Calculated properties

Within rev-vdW-DF2, the reaction SiI2* → SiI* + I* on Si-terminated NbSi2(10-12) precovered with 15.6 Si per nm² (1.53 nm² cell) (remark: the layer has a lower arrangement that the search missed; the surface itself rearranges; the layer is metastable) is found to have a I-Si distance in the transition state (breaking bond) of 3.08 Å, a magnitude of the transition state's imaginary frequency (rigid slab) of 110 cm-1, a net Bader charge on the adsorbate in the transition state of -0.38 e and a zero-point correction to the forward barrier of -0.01 eV.